DFT results

Crystal; Case; Method; Remark; Quadrupole coupling C_Q of ⁶⁷Zn [MHz]; Field-gradient asymmetry η
a-InGaZnO₄ (cooling rate 270 K/ps); "Zn atom (neighbours O at 1.89, 1.97 and 1.99 Å; H at 1.66 Å; nearest metal Zn at 2.84 Å; 1.66 Å from the defect) at an O vacancy holding one H (charge +1; as H on metal; the missing O was bonded to 2 In and 2 Zn; nearest metals Zn at 1.8 Å, Zn at 1.8 Å, In at 2.6 Å, In at 2.7 Å and Ga at 2.8 Å)"; HSE06 on r2SCAN geometries; "such values missed their lab check; a learned potential made the glass"; 11.0; 0.82